Relaxed structures from a DFT study of Ga on Al's site near the interface of amorphous Al2O3 on amorphous In3GaZn2O8

They can include metastable forms and reference structures, such as a clean host or a free molecule. Learned potentials proposed many of the starting structures, and made any amorphous part.

A periodic cell (Al51Ga11In30O158Zn20), relaxed in r2SCAN:
270
Lattice="11 0 0 0 11 0 0 0 26.1985" pbc="T T T"
O 7.542 9.474 0.245
O 0.336 10.068 0.215
In 8.248 3.521 0.397
In 2.556 3.731 0.64
O 5.549 7.164 0.641
Zn 6.938 0.236 0.814
Zn 3.607 0.324 0.77
O 9.226 5.182 1.023
Ga 5.73 5.268 1.051
In 3.467 7.443 1.105
In 9.394 9.104 1.082
O 5.975 3.184 1.153
O 1.312 7.727 1.167
O 3.853 5.205 1.422
In 0.089 6.022 1.417
Zn 0.044 2.416 1.625
O 9.176 2.236 1.718
O 3.267 9.664 1.742
O 3.286 2.019 1.919
Zn 1.331 9.711 1.966
O 1.038 3.971 2.273
O 5.845 0.1 2.433
O 9.426 7.492 2.417
O 0.85 0.786 2.574
O 8.842 10.511 2.583
Zn 8.454 5.719 2.727
In 5.33 2.112 2.791
O 6.519 5.615 2.764
O 3.922 7.243 3.172
Zn 4.103 5.159 3.425
Ga 10.315 0.09 3.515
Ga 2.333 1.528 3.48
Zn 8.853 2.708 3.544
O 0.541 6.495 3.623
O 0.229 9.431 3.639
In 4.267 9.434 3.575
O 7.146 1.948 3.957
O 9.422 4.485 4.024
Ga 10.169 7.726 4.129
O 4.687 3.496 4.216
O 6.131 8.91 4.233
In 7.25 10.684 4.16
O 3.524 0.341 4.285
In 0.624 4.416 4.32
Zn 2.286 7.097 4.277
O 10.017 1.482 4.633
In 6.397 6.863 4.571
O 2.632 5.266 4.828
O 1.747 2.554 4.899
O 8.516 7.109 5.02
O 2.914 8.684 5.223
Zn 1.157 9.477 5.379
In 6.29 2.844 5.648
O 8.811 10.141 5.601
O 6.833 4.958 5.687
O 10.817 8.084 5.914
Zn 4.293 0.466 6.049
O 6.33 0.483 6.013
In 8.932 4.965 6.074
In 3.119 3.864 6.198
O 0.079 4.814 6.317
O 5.128 6.873 6.254
In 9.127 1.018 6.503
Zn 1.143 1.574 6.542
O 4.481 2.337 6.628
O 8.107 2.928 6.78
In 8.84 8.385 6.862
O 1.155 10.633 6.872
Zn 0.346 6.539 7.071
In 3.838 8.181 7.103
Zn 5.849 5.442 7.325
O 10.588 1.932 7.565
O 4.287 10.229 7.586
O 9.32 6.401 7.671
O 2.081 2.843 7.75
O 1.728 7.72 7.891
O 7.119 8.73 7.992
In 6.393 10.749 8.034
O 4.147 4.682 8.07
Ga 0.853 9.433 8.205
O 8.317 0.534 8.425
In 3.959 2.508 8.709
O 10.106 9.125 8.806
In 7.761 2.767 8.883
O 6.793 4.821 8.944
O 5.92 1.699 8.972
In 0.346 3.032 9.113
O 4.334 7.922 9.193
Zn 8.615 5.589 9.292
O 9.421 3.848 9.743
Zn 2.169 7.463 9.848
O 1.71 9.616 9.835
In 3.836 10.019 9.767
O 3.202 0.993 9.906
In 6.499 8.071 9.873
In 4.725 5.23 10.036
In 9.253 0.085 10.205
O 5.958 10.1 10.239
O 10.824 1.368 10.43
O 1.742 3.817 10.427
O 8.446 7.192 10.446
Ga 10.089 8.068 10.394
Zn 1.473 0.438 10.66
O 4.536 3.26 10.737
O 0.44 6.903 10.708
O 7.923 1.685 10.919
Zn 5.929 1.798 10.985
O 3.114 6.291 11.072
O 5.963 6.462 11.192
Ga 2.889 2.853 11.588
O 9.84 9.546 11.556
In 9.263 2.911 11.915
O 3.587 9.421 11.912
In 1.313 5.353 11.981
Zn 7.86 6.392 12.223
O 2.105 1.335 12.288
In 4.427 7.397 12.335
Zn 5.409 10.287 12.285
O 10.876 3.911 12.579
O 5.275 1.139 12.672
O 8.059 4.546 12.666
O 6.106 8.601 12.748
O 2.853 4.147 12.888
O 10.047 1.352 13.341
Ga 9.881 9.032 13.366
O 8.602 7.701 13.487
Ga 0.873 1.431 13.616
In 2.406 9.368 13.648
O 0.526 8.354 13.857
O 3.319 7.475 14.009
O 0.71 5.658 14.173
Ga 6.051 1.391 14.284
Al 10.932 4.114 14.335
O 7.628 2.272 14.358
Ga 7.662 4.187 14.441
Zn 3.793 4.299 14.441
O 5.718 4.395 14.548
O 1.365 10.923 14.547
In 7.05 8.614 14.583
O 1.007 2.8 14.82
O 9.345 9.993 14.884
O 6.379 10.594 14.861
Al 0.582 7.084 15.126
In 9.235 1.207 15.301
O 9.464 3.933 15.316
O 7.518 5.799 15.515
O 3.084 9.357 15.723
Al 5.728 5.616 15.922
O 3.935 5.782 15.906
Al 3.594 7.601 15.859
O 5.612 7.59 15.879
O 5.356 1.602 16.046
O 10.122 7.37 16.109
Al 1.872 10.53 16.246
O 3.061 3.522 16.301
O 1.862 6.936 16.301
Al 9.739 9.119 16.392
Al 6.233 0.108 16.568
Al 1.304 2.615 16.601
Al 2.357 5.211 16.693
Al 8.581 6.599 16.686
O 8.03 8.43 16.709
O 7.968 0.381 16.899
O 2.193 1.125 16.858
O 10.495 1.989 16.886
O 0.309 9.819 16.939
Al 4.601 2.926 16.992
O 0.687 4.339 16.971
Al 9.815 3.675 17.203
O 5.729 4.29 17.261
O 5.47 9.797 17.421
Al 6.373 8.181 17.516
O 9.004 5.232 17.743
O 8.046 2.963 17.764
O 3.924 7.735 17.902
O 6.909 6.473 17.969
Al 7.272 4.541 18.121
O 2.609 10.268 18.242
Al 7.973 1.339 18.386
Al 4.068 9.393 18.395
O 4.238 2.095 18.481
O 2.551 5.304 18.451
Al 2.602 1.154 18.697
O 1.491 2.599 18.722
Al 0.854 9.666 18.662
Al 2.704 6.963 18.944
O 6.463 0.658 19.086
O 10.276 3.546 19.121
Al 1.103 4.392 19.084
O 1.354 8.056 19.171
O 10.149 9.145 19.237
O 6.749 8.562 19.266
O 9.321 0.966 19.442
Al 10.905 1.893 19.436
O 0.785 0.243 19.537
O 0.098 5.82 19.469
Al 9.458 5.079 19.843
Al 7.245 6.874 19.75
O 7.484 4.78 19.896
Al 10.688 7.495 19.913
Al 5.091 1.604 19.973
O 8.956 6.874 20.038
O 4.507 9.403 20.172
Al 6.362 10.026 20.286
Al 9.478 10.4 20.257
O 3.362 0.93 20.399
O 3.422 6.814 20.552
O 1.848 4.324 20.889
O 5.928 6.443 20.887
O 5.921 2.875 20.978
O 7.962 10.22 21.048
O 0.453 1.946 21.216
Al 6.15 4.681 21.309
Al 4.807 7.806 21.308
Al 0.936 0.238 21.435
O 5.59 0.413 21.358
Al 3.78 10.539 21.48
O 9.823 4.688 21.575
Al 2.932 5.521 21.635
O 0.136 7.505 21.633
O 2.07 9.877 21.559
O 10.403 10.438 21.734
O 6.142 8.83 21.994
Al 1.357 3.121 22.074
O 4.356 4.611 22.21
Al 6.509 1.72 22.309
Al 1.687 8.191 22.396
Al 0.078 5.793 22.48
O 3.596 8.284 22.602
O 8.171 2.313 22.687
Al 7.546 9.606 22.651
O 7.176 4.877 22.834
O 1.853 6.32 22.785
Al 8.828 4.133 22.944
O 2.747 2.44 23.006
O 0.597 4.058 23.315
O 3.979 10.95 23.284
O 0.99 0.46 23.432
Al 10.437 10.026 23.428
Al 4.129 3.427 23.51
O 8.962 8.924 23.473
O 7.012 0.105 23.562
O 5.575 2.412 23.69
O 9.787 5.907 23.739
Al 2.633 0.88 23.873
O 0.732 8.84 23.873
O 4.973 6.435 24.118
Al 6.527 5.764 24.24
Al 4.106 7.902 24.225
Al 8.54 1.533 24.262
Al 5.399 10.801 24.348
Al 9.214 7.394 24.41
O 9.815 0.336 24.577
O 9.326 3.377 24.6
O 7.522 7.122 24.848
O 5.34 9.101 24.835
Al 0.059 3.851 24.955
O 3.987 3.39 25.299
Al 0.518 0.609 25.361
O 2.778 8.032 25.359
O 2.339 0.608 25.551
Al 5.666 2.584 25.591
O 6.571 4.609 25.587
Al 0.986 8.41 25.63
O 7.445 1.79 25.653
O 5.174 0.762 25.832
O 10.233 7.765 25.799
Al 6.51 8.211 25.834
O 0.453 2.335 25.865
O 1 4.953 25.966

A periodic cell (Al51Ga11In30O158Zn20), relaxed in HSE06:
270
Lattice="11 0 0 0 11 0 0 0 26.1985" pbc="T T T"
O 7.534 9.461 0.249
O 0.322 10.053 0.209
In 8.242 3.518 0.397
O 5.528 7.177 0.617
In 2.577 3.742 0.661
Zn 6.923 0.222 0.801
Zn 3.593 0.329 0.77
O 9.238 5.161 1.033
Ga 5.737 5.294 1.05
O 5.988 3.188 1.142
In 3.459 7.457 1.098
O 1.305 7.703 1.14
In 9.378 9.082 1.079
O 3.865 5.213 1.421
In 0.097 6 1.418
Zn 0.054 2.401 1.616
O 9.181 2.25 1.712
O 3.264 9.664 1.75
O 3.296 2.022 1.924
Zn 1.326 9.702 1.955
O 1.048 3.961 2.276
O 5.859 0.12 2.434
O 9.46 7.481 2.405
O 0.862 0.781 2.58
O 8.858 10.486 2.585
Zn 8.466 5.716 2.733
In 5.358 2.118 2.776
O 6.525 5.66 2.758
O 3.906 7.253 3.153
Zn 4.122 5.157 3.424
Ga 10.326 0.072 3.511
Ga 2.347 1.522 3.483
Zn 8.874 2.694 3.545
O 0.566 6.483 3.612
O 0.25 9.426 3.643
In 4.253 9.425 3.585
O 7.159 1.948 3.958
O 9.438 4.478 4.03
Ga 10.2 7.719 4.113
O 4.73 3.491 4.187
O 6.128 8.919 4.204
In 7.254 10.686 4.157
O 3.518 0.325 4.296
In 0.645 4.417 4.316
Zn 2.311 7.08 4.298
O 10.031 1.461 4.625
In 6.424 6.89 4.588
O 2.664 5.247 4.839
O 1.767 2.559 4.894
O 8.534 7.124 4.997
O 2.931 8.676 5.237
Zn 1.175 9.469 5.399
In 6.306 2.868 5.625
O 8.813 10.155 5.598
O 6.853 4.98 5.686
O 10.827 8.08 5.897
Zn 4.326 0.489 6.05
O 6.348 0.483 6.002
In 8.955 4.962 6.063
In 3.111 3.863 6.227
O 0.102 4.839 6.292
O 5.157 6.919 6.268
In 9.139 1.03 6.492
Zn 1.157 1.572 6.534
O 4.511 2.373 6.617
O 8.107 2.932 6.766
In 8.868 8.387 6.83
O 1.165 10.637 6.885
Zn 0.361 6.558 7.072
In 3.878 8.234 7.121
Zn 5.851 5.452 7.316
O 10.591 1.995 7.511
O 9.335 6.399 7.645
O 4.316 10.263 7.602
O 2.114 2.813 7.762
O 1.765 7.744 7.877
O 7.165 8.723 7.959
In 6.433 10.74 8.009
O 4.16 4.689 8.08
Ga 0.92 9.452 8.238
O 8.35 0.539 8.41
In 3.995 2.504 8.705
O 10.169 9.138 8.809
O 5.949 1.694 8.946
In 7.77 2.76 8.866
O 6.811 4.804 8.925
In 0.354 2.99 9.111
O 4.36 7.992 9.209
Zn 8.625 5.576 9.26
O 9.43 3.825 9.725
Zn 2.235 7.492 9.828
In 6.529 8.107 9.843
O 1.813 9.621 9.852
In 3.951 10.062 9.857
O 3.268 1.015 9.955
In 4.774 5.198 10.043
In 9.263 0.074 10.194
O 6.063 10.13 10.183
O 10.867 1.303 10.37
O 1.748 3.77 10.416
O 8.471 7.191 10.405
Ga 10.117 8.055 10.357
Zn 1.528 0.433 10.671
O 4.567 3.247 10.715
O 0.483 6.906 10.656
Zn 5.938 1.638 10.94
O 7.962 1.67 10.902
O 3.166 6.303 11.055
O 5.969 6.494 11.13
O 9.815 9.51 11.54
Ga 2.937 2.834 11.581
In 9.233 2.938 11.896
In 1.356 5.335 11.88
O 3.711 9.492 12.012
Zn 7.829 6.444 12.163
O 2.1 1.35 12.31
In 4.45 7.441 12.306
O 10.805 4.005 12.518
O 7.968 4.563 12.594
O 5.329 1.158 12.682
O 6.201 8.488 12.766
Zn 5.518 10.278 12.774
O 2.861 4.155 12.852
O 10.047 1.408 13.343
Ga 9.91 8.967 13.326
O 8.681 7.587 13.529
Ga 0.867 1.449 13.632
In 2.462 9.428 13.669
O 0.61 8.385 13.766
O 0.867 5.681 14.045
O 3.388 7.511 14.026
Ga 5.874 1.929 14.228
Al 10.976 4.21 14.246
O 5.558 3.77 14.255
Ga 7.411 4.188 14.286
O 7.685 2.333 14.44
Zn 3.755 4.415 14.439
In 7.117 8.512 14.628
O 1.37 10.95 14.572
O 6.345 10.463 14.699
O 0.983 2.876 14.782
O 9.413 9.932 14.848
Al 0.735 7.097 14.986
In 9.168 1.075 15.243
O 9.556 4.435 15.293
O 7.283 5.697 15.423
O 3.069 9.372 15.737
O 4.04 5.768 15.931
O 10.193 7.262 15.896
Al 3.629 7.625 15.872
O 5.25 1.541 15.975
Al 8.969 5.974 16.038
O 5.614 7.675 15.972
O 1.913 6.884 16.245
Al 6.163 0.048 16.332
O 3.027 3.531 16.31
Al 9.757 8.97 16.333
Al 1.836 10.522 16.277
Al 5.744 5.862 16.448
Al 1.245 2.637 16.559
O 8.069 8.468 16.646
O 10.412 2.055 16.715
Al 2.38 5.201 16.733
O 7.846 0.397 16.811
O 2.087 1.136 16.887
O 0.29 9.728 16.94
Al 4.553 2.862 16.976
O 0.681 4.333 17.053
O 5.732 4.185 17.248
Al 9.784 3.634 17.3
O 5.498 9.839 17.423
Al 6.527 8.273 17.52
O 8.886 5.213 17.638
O 8.046 2.912 17.789
O 3.841 7.752 17.884
O 6.595 6.421 17.999
Al 7.261 4.464 18.14
O 2.586 10.262 18.23
Al 7.917 1.265 18.345
Al 4.076 9.404 18.357
O 4.202 2.048 18.476
O 2.545 5.317 18.48
Al 2.545 1.139 18.721
Al 0.826 9.639 18.678
O 1.432 2.587 18.78
Al 2.686 6.979 18.97
O 10.209 3.524 19.142
Al 1.081 4.39 19.077
O 6.467 0.647 19.166
O 1.312 8.026 19.18
O 6.803 8.561 19.27
O 10.135 9.122 19.271
O 9.318 0.918 19.369
Al 10.876 1.882 19.507
O 0.036 5.79 19.454
O 0.775 0.231 19.55
Al 7.192 6.83 19.72
O 7.467 4.763 19.891
Al 9.422 5.066 19.91
Al 10.641 7.468 19.916
Al 5.066 1.577 19.981
O 8.905 6.835 20.038
O 4.509 9.393 20.147
Al 6.357 10.029 20.291
Al 9.46 10.387 20.258
O 3.332 0.912 20.412
O 3.41 6.811 20.566
O 1.814 4.335 20.905
O 5.909 6.426 20.899
O 5.887 2.869 20.986
O 7.951 10.245 21.064
O 0.428 1.929 21.254
Al 6.114 4.668 21.335
Al 4.802 7.803 21.308
O 5.551 0.403 21.385
Al 0.932 0.218 21.451
Al 3.77 10.514 21.482
O 9.811 4.66 21.605
Al 2.914 5.521 21.649
O 0.118 7.465 21.629
O 2.055 9.852 21.552
O 10.39 10.433 21.732
O 6.136 8.833 21.972
Al 1.341 3.121 22.087
O 4.33 4.6 22.227
Al 6.488 1.712 22.312
Al 1.669 8.178 22.391
Al 0.071 5.778 22.501
O 3.59 8.292 22.593
O 8.146 2.319 22.697
Al 7.527 9.611 22.65
O 7.153 4.872 22.844
O 1.845 6.323 22.799
O 2.724 2.437 23.02
Al 8.807 4.138 22.975
O 0.593 4.062 23.329
O 3.953 10.94 23.288
O 0.984 0.437 23.428
Al 10.417 10.014 23.423
Al 4.112 3.412 23.522
O 8.942 8.921 23.462
O 6.996 0.106 23.561
O 5.555 2.398 23.696
O 9.76 5.903 23.736
Al 2.616 0.872 23.876
O 0.709 8.825 23.862
O 4.966 6.454 24.101
Al 6.51 5.773 24.244
Al 4.096 7.917 24.219
Al 8.529 1.533 24.259
Al 5.381 10.815 24.337
Al 9.2 7.396 24.4
O 9.802 0.33 24.561
O 9.321 3.372 24.605
O 7.508 7.132 24.835
O 5.336 9.114 24.818
Al 0.058 3.821 24.966
O 3.984 3.385 25.307
Al 0.504 0.587 25.353
O 2.771 8.045 25.354
O 2.322 0.596 25.549
O 7.438 1.794 25.647
Al 5.661 2.577 25.594
O 6.572 4.635 25.598
Al 0.971 8.404 25.621
O 5.166 0.759 25.83
O 10.214 7.772 25.784
Al 6.496 8.217 25.817
O 0.428 2.303 25.855
O 1.003 4.912 25.98

A periodic cell (Al51Ga11In30O158Zn20, charge -1, net moment 1 μB), relaxed in HSE06:
270
Lattice="11 0 0 0 11 0 0 0 26.1985" pbc="T T T"
O 7.54 9.468 0.231
O 0.331 10.057 0.193
In 8.226 3.53 0.406
O 5.518 7.183 0.594
In 2.578 3.742 0.66
Zn 6.951 0.233 0.808
Zn 3.603 0.332 0.773
O 9.241 5.172 1.01
Ga 5.732 5.302 1.04
O 5.988 3.187 1.127
In 3.45 7.462 1.096
O 1.297 7.705 1.128
In 9.38 9.081 1.079
O 3.863 5.219 1.407
In 0.105 5.991 1.428
Zn 0.048 2.401 1.618
O 9.174 2.259 1.705
O 3.262 9.663 1.739
O 3.29 2.026 1.913
Zn 1.324 9.709 1.953
O 1.041 3.967 2.265
O 5.858 0.131 2.41
O 9.457 7.482 2.398
O 0.856 0.782 2.57
O 8.853 10.501 2.561
O 6.527 5.661 2.735
Zn 8.466 5.721 2.722
In 5.355 2.123 2.771
O 3.895 7.253 3.146
Zn 4.122 5.169 3.422
Ga 10.316 0.071 3.511
Ga 2.342 1.523 3.478
Zn 8.868 2.699 3.546
O 0.561 6.484 3.605
O 0.241 9.426 3.633
In 4.241 9.421 3.589
O 7.155 1.95 3.953
O 9.434 4.486 4.018
Ga 10.195 7.718 4.113
O 4.73 3.499 4.172
O 6.13 8.917 4.17
In 7.242 10.69 4.153
O 3.518 0.329 4.284
In 0.64 4.415 4.317
Zn 2.304 7.083 4.308
O 10.032 1.47 4.616
In 6.422 6.892 4.585
O 2.655 5.248 4.828
O 1.763 2.563 4.886
O 8.533 7.126 4.993
O 2.927 8.682 5.236
Zn 1.169 9.472 5.395
In 6.297 2.874 5.622
O 8.815 10.159 5.579
O 6.844 4.986 5.679
O 10.827 8.081 5.893
Zn 4.313 0.492 6.048
O 6.334 0.479 5.995
In 8.947 4.968 6.059
In 3.103 3.881 6.234
O 0.095 4.839 6.293
O 5.158 6.937 6.271
In 9.132 1.034 6.484
Zn 1.157 1.571 6.527
O 4.499 2.378 6.609
O 8.106 2.938 6.755
In 8.862 8.396 6.83
O 1.168 10.637 6.882
Zn 0.353 6.559 7.08
In 3.868 8.24 7.133
Zn 5.848 5.467 7.316
O 10.592 1.974 7.514
O 9.328 6.41 7.643
O 4.303 10.278 7.618
O 2.105 2.818 7.759
O 1.757 7.745 7.887
O 7.16 8.745 7.972
In 6.421 10.752 8.014
O 4.155 4.693 8.078
Ga 0.912 9.455 8.237
O 8.339 0.554 8.406
In 3.989 2.511 8.7
O 10.16 9.145 8.816
O 5.936 1.695 8.945
In 7.766 2.765 8.858
O 6.808 4.806 8.925
In 0.347 2.997 9.099
O 4.348 8.004 9.227
Zn 8.619 5.585 9.257
O 9.431 3.834 9.724
Zn 2.24 7.493 9.835
In 6.524 8.114 9.852
O 1.797 9.641 9.855
In 3.93 10.086 9.859
O 3.237 1.05 9.98
In 4.784 5.204 10.041
In 9.243 0.065 10.193
O 6.042 10.136 10.237
O 10.828 1.333 10.399
O 1.743 3.754 10.419
O 8.476 7.19 10.419
Ga 10.123 8.053 10.363
Zn 1.484 0.436 10.674
O 4.573 3.254 10.718
O 0.494 6.909 10.674
Zn 5.942 1.69 10.949
O 7.952 1.68 10.906
O 3.169 6.293 11.065
O 5.975 6.49 11.152
Ga 2.937 2.796 11.561
O 9.83 9.505 11.556
In 9.26 2.936 11.868
In 1.368 5.319 11.878
O 3.701 9.485 12.009
Zn 7.83 6.432 12.168
O 2.088 1.324 12.319
In 4.449 7.443 12.306
O 10.8 4.023 12.534
O 7.971 4.548 12.605
O 5.321 1.153 12.678
Zn 5.548 10.28 12.658
O 2.85 4.112 12.848
O 6.201 8.495 12.774
Ga 9.917 8.947 13.331
O 10.048 1.418 13.361
O 8.678 7.574 13.55
Ga 0.867 1.44 13.642
In 2.468 9.432 13.67
O 0.617 8.377 13.788
O 3.391 7.514 14.032
O 0.9 5.663 14.078
Ga 5.878 1.872 14.242
O 5.541 3.723 14.269
Ga 7.377 4.161 14.274
Al 10.989 4.203 14.259
Zn 3.746 4.383 14.429
O 7.678 2.319 14.473
In 7.119 8.544 14.622
O 1.368 10.942 14.586
O 6.365 10.5 14.698
O 0.99 2.865 14.795
O 9.417 9.923 14.851
Al 0.748 7.088 15
In 9.174 1.069 15.249
O 9.587 4.421 15.333
O 7.285 5.66 15.431
O 3.079 9.37 15.748
O 4.044 5.758 15.921
O 10.201 7.251 15.907
Al 3.637 7.621 15.867
O 5.252 1.527 16.002
Al 8.97 5.966 16.037
O 5.623 7.667 15.966
Al 6.18 0.045 16.344
O 3.032 3.522 16.317
O 1.925 6.887 16.266
Al 9.763 8.96 16.332
Al 1.84 10.515 16.282
Al 5.746 5.853 16.443
Al 1.254 2.63 16.569
O 8.073 8.46 16.645
O 10.422 2.046 16.733
Al 2.391 5.196 16.73
O 7.863 0.384 16.826
O 2.094 1.127 16.897
O 0.294 9.721 16.946
Al 4.557 2.855 16.982
O 0.696 4.33 17.064
Al 9.791 3.639 17.281
O 5.729 4.182 17.258
O 5.507 9.829 17.422
Al 6.531 8.262 17.515
O 8.889 5.217 17.648
O 8.05 2.912 17.784
O 3.855 7.745 17.886
O 6.597 6.415 17.995
Al 7.264 4.462 18.135
O 2.591 10.255 18.24
Al 7.923 1.268 18.348
Al 4.082 9.399 18.351
O 4.2 2.048 18.486
O 2.557 5.312 18.481
Al 2.547 1.134 18.728
Al 0.831 9.637 18.682
O 1.44 2.585 18.783
Al 2.69 6.976 18.963
O 10.213 3.525 19.134
Al 1.085 4.39 19.067
O 6.468 0.647 19.161
O 1.316 8.023 19.178
O 6.807 8.555 19.266
O 10.14 9.122 19.276
O 9.319 0.923 19.376
O 0.042 5.791 19.447
O 0.776 0.232 19.548
Al 10.878 1.884 19.499
Al 7.194 6.825 19.715
O 7.468 4.76 19.887
Al 9.425 5.064 19.894
Al 10.643 7.466 19.912
Al 5.068 1.572 19.985
O 8.908 6.833 20.032
O 4.513 9.389 20.142
Al 6.358 10.024 20.285
Al 9.464 10.39 20.259
O 3.33 0.908 20.419
O 3.411 6.812 20.563
O 1.812 4.338 20.902
O 5.909 6.42 20.891
O 5.895 2.861 20.985
O 7.952 10.243 21.058
O 0.428 1.933 21.249
Al 6.117 4.662 21.329
Al 4.805 7.798 21.305
O 5.552 0.395 21.378
Al 0.936 0.222 21.451
O 2.05 9.847 21.541
Al 3.769 10.503 21.482
O 9.814 4.662 21.594
Al 2.916 5.52 21.643
O 0.119 7.463 21.624
O 10.392 10.44 21.732
O 6.142 8.825 21.963
Al 1.338 3.124 22.083
O 4.331 4.596 22.212
Al 6.496 1.7 22.315
Al 1.668 8.18 22.385
Al 0.072 5.779 22.494
O 3.592 8.304 22.584
Al 7.524 9.613 22.646
O 8.151 2.322 22.692
O 7.154 4.875 22.836
O 1.848 6.325 22.793
O 2.725 2.444 23.013
Al 8.81 4.15 22.967
O 0.588 4.066 23.325
O 3.952 10.943 23.283
O 0.994 0.442 23.419
Al 10.416 10.018 23.422
O 6.985 0.105 23.545
Al 4.117 3.415 23.515
O 8.941 8.926 23.453
O 5.557 2.399 23.687
O 9.752 5.908 23.721
Al 2.622 0.882 23.873
O 0.709 8.828 23.852
O 4.962 6.456 24.065
Al 6.506 5.78 24.233
Al 4.096 7.919 24.212
Al 8.556 1.567 24.263
Al 5.38 10.816 24.334
Al 9.195 7.401 24.392
O 9.809 0.341 24.551
O 9.322 3.38 24.597
O 7.502 7.14 24.821
O 5.335 9.114 24.806
Al 0.059 3.825 24.967
O 3.986 3.388 25.296
O 2.768 8.045 25.341
Al 0.513 0.59 25.352
O 2.329 0.61 25.545
O 7.444 1.8 25.635
Al 5.66 2.573 25.587
O 6.568 4.645 25.586
Al 0.968 8.407 25.615
O 5.166 0.763 25.819
O 0.421 2.305 25.849
O 10.21 7.784 25.768
Al 6.497 8.226 25.811
O 1.008 4.917 25.97
